HfS3, 2D slab, constrained to the TiS3 lattice by HSEsol (remark: doubtful: the step to a band edge, which was taken from another method's bands, may not hold here) → electron affinity 4.9 eV
HfS2, 2D slab, uniaxial strain of -1% parallel to the shortest primitive vector by RPBE → electron affinity 5.0 eV